orthorhombic BaGe2, temperature: 300, doping: 20 by a constant relaxation time in r²SCAN with spin-orbit coupling => Seebeck coefficient at 300 K and an electron concentration of 10²⁰ cm⁻³ in the constant relaxation time approximation -167 μV K⁻¹, thermopower at 300 K for hole doping of 10²⁰ cm⁻³ within the constant scattering time approximation 113 μV K⁻¹